Simulation summary

When Ti2V2Pt (I4/mmm) is calculated with r²SCAN, the c-axis resistivity–mean free path product is 15.78 10⁻¹⁶ Ω m².